First-principles data

scalar-relativistic LDA predicts that a two-atom system of uncharged Lu and Hf in free space (unrestricted formalism, lowest electronic state obtained) (remark: unlike r2SCAN's) has a difference between the numbers of majority- and minority-spin electrons at 0.45 Å of 3 and a difference between the numbers of majority- and minority-spin electrons at 1.6 Å of 1.
scalar-relativistic CCSD(T) predicts that an isolated pair of neutral Ni and Sb atoms (lowest electronic state found, spin-unrestricted) (remark: unlike r2SCAN's) has a difference between the numbers of majority- and minority-spin electrons at 2 Å of 3.
scalar-relativistic r²SCAN predicts that a two-atom system of uncharged Al and S in free space (unrestricted formalism, lowest electronic state obtained) has a difference between the numbers of majority- and minority-spin electrons at 1 Å of 1, a difference between the numbers of majority- and minority-spin electrons at 1.1 Å of 1, a difference between the numbers of majority- and minority-spin electrons at 1.2 Å of 1, a difference between the numbers of majority- and minority-spin electrons at 1.3 Å of 1, a difference between the numbers of majority- and minority-spin electrons at 1.4 Å of 1 and a difference between the numbers of majority- and minority-spin electrons at 1.5 Å of 1.
scalar-relativistic r²SCAN predicts that an isolated pair of neutral He and Ba atoms (lowest electronic state found, spin-unrestricted) has a difference between the numbers of majority- and minority-spin electrons at 1.1 Å of 2, a difference between the numbers of majority- and minority-spin electrons at 1.2 Å of 0.00, a difference between the numbers of majority- and minority-spin electrons at 1.3 Å of 0.00, a difference between the numbers of majority- and minority-spin electrons at 1.4 Å of 0.00, a difference between the numbers of majority- and minority-spin electrons at 1.5 Å of 0.00 and a difference between the numbers of majority- and minority-spin electrons at 1.6 Å of 0.00.
scalar-relativistic r²SCAN predicts that a two-atom system of uncharged Zn and Br in free space (unrestricted formalism, lowest electronic state obtained) has a difference between the numbers of majority- and minority-spin electrons at 0.6 Å of 1, a difference between the numbers of majority- and minority-spin electrons at 0.7 Å of 1, a difference between the numbers of majority- and minority-spin electrons at 0.8 Å of 1, a difference between the numbers of majority- and minority-spin electrons at 0.9 Å of 1, a difference between the numbers of majority- and minority-spin electrons at 1 Å of 1 and a difference between the numbers of majority- and minority-spin electrons at 1.1 Å of 1.
scalar-relativistic CCSD(T) predicts that an isolated pair of neutral S and Zr atoms (lowest electronic state found, spin-unrestricted) (remark: less sure, as one determinant describes the pair poorly; unlike r2SCAN's) has a difference between the numbers of majority- and minority-spin electrons at 1.1 Å of 2 and a difference between the numbers of majority- and minority-spin electrons at 1.2 Å of 2.
scalar-relativistic r²SCAN predicts that a two-atom system of uncharged Mo and Hf in free space (unrestricted formalism, lowest electronic state obtained) has a difference between the numbers of majority- and minority-spin electrons at 0.35 Å of 2, a difference between the numbers of majority- and minority-spin electrons at 0.4 Å of 2, a difference between the numbers of majority- and minority-spin electrons at 0.45 Å of 0.00, a difference between the numbers of majority- and minority-spin electrons at 0.5 Å of 0.00, a difference between the numbers of majority- and minority-spin electrons at 0.6 Å of 0.00 and a difference between the numbers of majority- and minority-spin electrons at 0.7 Å of 0.00.
scalar-relativistic MP2 predicts that an isolated pair of neutral Mo and La atoms (lowest electronic state found, spin-unrestricted) (remark: unlike r2SCAN's) has a difference between the numbers of majority- and minority-spin electrons at 2 Å of 1.
scalar-relativistic r²SCAN gives a two-atom system of uncharged Ga and Cs in free space (unrestricted formalism, lowest electronic state obtained) a difference between the numbers of majority- and minority-spin electrons at 0.9 Å of 2, a difference between the numbers of majority- and minority-spin electrons at 1 Å of 2, a difference between the numbers of majority- and minority-spin electrons at 1.1 Å of 2, a difference between the numbers of majority- and minority-spin electrons at 1.2 Å of 2, a difference between the numbers of majority- and minority-spin electrons at 1.3 Å of 2 and a difference between the numbers of majority- and minority-spin electrons at 1.4 Å of 2.
scalar-relativistic r²SCAN gives a two-atom system of uncharged Be and Rb in free space (unrestricted formalism, lowest electronic state obtained) a difference between the numbers of majority- and minority-spin electrons at 0.1 Å of 3, a difference between the numbers of majority- and minority-spin electrons at 0.125 Å of 3, a difference between the numbers of majority- and minority-spin electrons at 0.15 Å of 3, a difference between the numbers of majority- and minority-spin electrons at 0.2 Å of 3, a difference between the numbers of majority- and minority-spin electrons at 0.25 Å of 3 and a difference between the numbers of majority- and minority-spin electrons at 0.3 Å of 3.
scalar-relativistic Hartree-Fock predicts that a two-atom system of uncharged Zn and Pt in free space (unrestricted formalism, lowest electronic state obtained) (remark: unlike r2SCAN's) has a difference between the numbers of majority- and minority-spin electrons at 1.3 Å of 2, a difference between the numbers of majority- and minority-spin electrons at 2 Å of 2 and a difference between the numbers of majority- and minority-spin electrons at 2.2 Å of 2.
scalar-relativistic r²SCAN gives an isolated pair of neutral Si and Cu atoms (lowest electronic state found, spin-unrestricted) a difference between the numbers of majority- and minority-spin electrons at 1.8 Å of 1 and a difference between the numbers of majority- and minority-spin electrons at 2 Å of 1.
scalar-relativistic r²SCAN gives an isolated pair of neutral Y and Ta atoms (lowest electronic state found, spin-unrestricted) a difference between the numbers of majority- and minority-spin electrons at 2 Å of 2 and a difference between the numbers of majority- and minority-spin electrons at 2.2 Å of 2.
scalar-relativistic MP2 predicts that a two-atom system of uncharged Se and Ba in free space (unrestricted formalism, lowest electronic state obtained) (remark: unlike r2SCAN's) has a difference between the numbers of majority- and minority-spin electrons at 1.4 Å of 0.00.
scalar-relativistic r²SCAN predicts that a two-atom system of uncharged Ti and Cr in free space (unrestricted formalism, lowest electronic state obtained) has a difference between the numbers of majority- and minority-spin electrons at 0.2 Å of 2, a difference between the numbers of majority- and minority-spin electrons at 0.25 Å of 2, a difference between the numbers of majority- and minority-spin electrons at 0.3 Å of 2, a difference between the numbers of majority- and minority-spin electrons at 0.35 Å of 2, a difference between the numbers of majority- and minority-spin electrons at 0.4 Å of 2 and a difference between the numbers of majority- and minority-spin electrons at 0.45 Å of 2.
scalar-relativistic r²SCAN predicts that an isolated pair of neutral Li and In atoms (lowest electronic state found, spin-unrestricted) has a difference between the numbers of majority- and minority-spin electrons at 0.8 Å of 2, a difference between the numbers of majority- and minority-spin electrons at 0.9 Å of 2, a difference between the numbers of majority- and minority-spin electrons at 1 Å of 2, a difference between the numbers of majority- and minority-spin electrons at 1.1 Å of 2, a difference between the numbers of majority- and minority-spin electrons at 1.2 Å of 2 and a difference between the numbers of majority- and minority-spin electrons at 1.3 Å of 2.
scalar-relativistic r²SCAN gives an isolated pair of neutral Fe and Kr atoms (lowest electronic state found, spin-unrestricted) a difference between the numbers of majority- and minority-spin electrons at 0.25 Å of 0.00, a difference between the numbers of majority- and minority-spin electrons at 0.3 Å of 0.00, a difference between the numbers of majority- and minority-spin electrons at 0.35 Å of 2, a difference between the numbers of majority- and minority-spin electrons at 0.4 Å of 4, a difference between the numbers of majority- and minority-spin electrons at 0.45 Å of 4 and a difference between the numbers of majority- and minority-spin electrons at 0.5 Å of 0.00.
scalar-relativistic r²SCAN gives a two-atom system of uncharged Fe and Zr in free space (unrestricted formalism, lowest electronic state obtained) a difference between the numbers of majority- and minority-spin electrons at 0.6 Å of 2, a difference between the numbers of majority- and minority-spin electrons at 0.7 Å of 0.00, a difference between the numbers of majority- and minority-spin electrons at 0.8 Å of 0.00, a difference between the numbers of majority- and minority-spin electrons at 0.9 Å of 0.00, a difference between the numbers of majority- and minority-spin electrons at 1 Å of 0.00 and a difference between the numbers of majority- and minority-spin electrons at 1.1 Å of 0.00.
scalar-relativistic r²SCAN predicts that a two-atom system of uncharged Cl and Ge in free space (unrestricted formalism, lowest electronic state obtained) has a difference between the numbers of majority- and minority-spin electrons at 0.5 Å of 3, a difference between the numbers of majority- and minority-spin electrons at 0.6 Å of 1, a difference between the numbers of majority- and minority-spin electrons at 0.7 Å of 1, a difference between the numbers of majority- and minority-spin electrons at 0.8 Å of 1, a difference between the numbers of majority- and minority-spin electrons at 0.9 Å of 1 and a difference between the numbers of majority- and minority-spin electrons at 1 Å of 1.
scalar-relativistic Hartree-Fock gives an isolated pair of neutral Sc and Ba atoms (lowest electronic state found, spin-unrestricted) (remark: unlike r2SCAN's) a difference between the numbers of majority- and minority-spin electrons at 0.4 Å of 3, a difference between the numbers of majority- and minority-spin electrons at 0.45 Å of 1, a difference between the numbers of majority- and minority-spin electrons at 0.7 Å of 3, a difference between the numbers of majority- and minority-spin electrons at 2.4 Å of 1 and a difference between the numbers of majority- and minority-spin electrons at 2.6 Å of 1.
scalar-relativistic r²SCAN predicts that a two-atom system of uncharged C and V in free space (unrestricted formalism, lowest electronic state obtained) has a difference between the numbers of majority- and minority-spin electrons at 0.8 Å of 3, a difference between the numbers of majority- and minority-spin electrons at 0.9 Å of 3, a difference between the numbers of majority- and minority-spin electrons at 1 Å of 1, a difference between the numbers of majority- and minority-spin electrons at 1.1 Å of 1, a difference between the numbers of majority- and minority-spin electrons at 1.2 Å of 1 and a difference between the numbers of majority- and minority-spin electrons at 1.3 Å of 1.
scalar-relativistic r²SCAN predicts that a two-atom system of uncharged Br and Rb in free space (unrestricted formalism, lowest electronic state obtained) has a difference between the numbers of majority- and minority-spin electrons at 2.4 Å of 0.00.
scalar-relativistic MP2 predicts that an isolated pair of neutral Al and Rb atoms (lowest electronic state found, spin-unrestricted) (remark: unlike r2SCAN's) has a difference between the numbers of majority- and minority-spin electrons at 0.25 Å of 0.00, a difference between the numbers of majority- and minority-spin electrons at 0.4 Å of 0.00, a difference between the numbers of majority- and minority-spin electrons at 0.7 Å of 2 and a difference between the numbers of majority- and minority-spin electrons at 0.8 Å of 2.
scalar-relativistic r²SCAN predicts that an isolated pair of neutral Pd and Bi atoms (lowest electronic state found, spin-unrestricted) has a difference between the numbers of majority- and minority-spin electrons at 1.6 Å of 3, a difference between the numbers of majority- and minority-spin electrons at 1.8 Å of 1, a difference between the numbers of majority- and minority-spin electrons at 2 Å of 1, a difference between the numbers of majority- and minority-spin electrons at 2.2 Å of 1 and a difference between the numbers of majority- and minority-spin electrons at 2.4 Å of 3.
scalar-relativistic LDA predicts that an isolated pair of neutral Ni and Lu atoms (lowest electronic state found, spin-unrestricted) (remark: unlike r2SCAN's) has a difference between the numbers of majority- and minority-spin electrons at 0.4 Å of 3 and a difference between the numbers of majority- and minority-spin electrons at 0.8 Å of 1.
scalar-relativistic r²SCAN predicts that a two-atom system of uncharged Mn and Bi in free space (unrestricted formalism, lowest electronic state obtained) has a difference between the numbers of majority- and minority-spin electrons at 0.35 Å of 2, a difference between the numbers of majority- and minority-spin electrons at 0.4 Å of 0.00, a difference between the numbers of majority- and minority-spin electrons at 0.45 Å of 0.00, a difference between the numbers of majority- and minority-spin electrons at 0.5 Å of 0.00, a difference between the numbers of majority- and minority-spin electrons at 0.6 Å of 0.00 and a difference between the numbers of majority- and minority-spin electrons at 0.7 Å of 2.
scalar-relativistic r²SCAN predicts that a two-atom system of uncharged Cu and Se in free space (unrestricted formalism, lowest electronic state obtained) has a difference between the numbers of majority- and minority-spin electrons at 0.6 Å of 1, a difference between the numbers of majority- and minority-spin electrons at 0.7 Å of 1, a difference between the numbers of majority- and minority-spin electrons at 0.8 Å of 1, a difference between the numbers of majority- and minority-spin electrons at 0.9 Å of 1, a difference between the numbers of majority- and minority-spin electrons at 1 Å of 1 and a difference between the numbers of majority- and minority-spin electrons at 1.1 Å of 1.
scalar-relativistic PBE0 gives an isolated pair of neutral Kr and Sb atoms (lowest electronic state found, spin-unrestricted) (remark: unlike r2SCAN's) a difference between the numbers of majority- and minority-spin electrons at 0.4 Å of 1 and a difference between the numbers of majority- and minority-spin electrons at 0.5 Å of 3.
scalar-relativistic PBE0 predicts that a two-atom system of uncharged F and W in free space (unrestricted formalism, lowest electronic state obtained) (remark: unlike r2SCAN's) has a difference between the numbers of majority- and minority-spin electrons at 1.6 Å of 3.
scalar-relativistic r²SCAN predicts that a two-atom system of uncharged F and Mn in free space (unrestricted formalism, lowest electronic state obtained) has a difference between the numbers of majority- and minority-spin electrons at 0.45 Å of 0.00, a difference between the numbers of majority- and minority-spin electrons at 0.5 Å of 0.00, a difference between the numbers of majority- and minority-spin electrons at 0.6 Å of 2, a difference between the numbers of majority- and minority-spin electrons at 0.7 Å of 2, a difference between the numbers of majority- and minority-spin electrons at 0.8 Å of 0.00 and a difference between the numbers of majority- and minority-spin electrons at 0.9 Å of 0.00.
scalar-relativistic r²SCAN predicts that a two-atom system of uncharged Cr and Co in free space (unrestricted formalism, lowest electronic state obtained) has a difference between the numbers of majority- and minority-spin electrons at 0.35 Å of 1, a difference between the numbers of majority- and minority-spin electrons at 0.4 Å of 1, a difference between the numbers of majority- and minority-spin electrons at 0.45 Å of 1, a difference between the numbers of majority- and minority-spin electrons at 0.5 Å of 1, a difference between the numbers of majority- and minority-spin electrons at 0.6 Å of 3 and a difference between the numbers of majority- and minority-spin electrons at 0.7 Å of 3.
scalar-relativistic r²SCAN gives a two-atom system of uncharged N and Pb in free space (unrestricted formalism, lowest electronic state obtained) a difference between the numbers of majority- and minority-spin electrons at 1.1 Å of 1, a difference between the numbers of majority- and minority-spin electrons at 1.2 Å of 1, a difference between the numbers of majority- and minority-spin electrons at 1.3 Å of 1, a difference between the numbers of majority- and minority-spin electrons at 1.4 Å of 1, a difference between the numbers of majority- and minority-spin electrons at 1.5 Å of 1 and a difference between the numbers of majority- and minority-spin electrons at 1.6 Å of 1.